First-principles data

- amorphous SiO2 with 4.1 OH per nm², etch step (*O)SiF3 + HCl(g) + NH3(g) → *OH + NH3(g) + SiClF3(g) (HCl breaking the last Si-O back bond, with NH3 as the proton's relay; once the site has reacted with 2 HF), at the Si that starts bonded to F at 1.56, F at 1.57, F at 1.57 and O at 1.60 Å, whose 1.60 Å bond breaks, 1.45 nm² cell: r2SCAN+rVV10 (remark: one patch of a glass that a learned potential made; one site of one small amorphous model; the saddle covers only a later part of the step; the surface is metastable, as it has a lower form) Δμ⊥ per cell (initial surface → TS, outward positive) 0.33 e Å
- H-terminated Si(110), reaction Ga(CH3)3(g) + H* → Ga(CH3)2* + CH4(g) (exchange with a surface group; the two bonds swap partners) at a surface Si atom, 1.25 nm² supercell: r2SCAN+rVV10 Δμ⊥ per cell (TS minus unreacted surface, positive toward vacuum) 0.25 e Å, Hirshfeld charge on the reacting Si atom in the transition state 0.00 e, Hirshfeld charge on the reacting H atom in the transition state 0.00 e, Hirshfeld charge on the reacting Ga atom in the transition state 0.37 e, Hirshfeld charge on the reacting C atom in the transition state -0.18 e, Δμz per cell (z outward, surface after the step minus surface before, any gaseous product removed) 0.14 e Å